Calculated properties

Task: estimate the r2SCAN meta-GGA result for a Ru-for-Nb substitution (Ru_Nb) in lithium niobite (LiNbO2) (1/8 substitution).
Answer: substitution energy 5.41 eV

Q: What does rVV10 give for a nanosheet of AgCoCl3 (space group No. 36) (2 monolayers) (remark: not the ground state)?
A: The calculated band-gap energy is 0.58 eV.